DFT results

According to DFT (PBEsol), B diffusion along the coincidence interface of Ru(0001) with β-Si3N4(0001) (matched at 25:3 surface cells, rotated by 30°, Si3N4 strained by 2.6% and 2.6%) (remark: the same calculation in r2SCAN missed its lab check; an idealized interface) has a relative stability of substitutional B (energy above the lowest-energy B state there) of 0.93 eV and a ΔE(B_i) relative to the most stable B state there of 0.00 eV.
At the DFT (PBEsol) level, B diffusion along the Mo(110)/β-Si3N4(0001) coincidence interface (matched at 15:2 surface cells, rotated by 19.5°, Si3N4 strained by 3.6% and 1.5%) (remark: the same calculation in r2SCAN missed its lab check; an idealized interface) shows a relative stability of substitutional B (energy above the lowest-energy B state there) of 0.60 eV.